At the r2SCAN meta-GGA level, Sr<sub>2</sub>Bi<sub>2</sub>O<sub>5</sub> in P2<sub>1</sub>/c, #14 shows a mean Bader basin volume (Sr) of 17.2 Å³, a mean Bader basin volume (Bi) of 20.9 Å³ and a mean Bader basin volume (O) of 15.7 Å³.
According to r2SCAN meta-GGA, BaMg9Rh2 in I41/amd has a mean Bader basin volume (Ba) of 30.9 Å³, a mean Bader basin volume (Mg) of 12.5 Å³ and a mean Bader basin volume (Rh) of 62.2 Å³.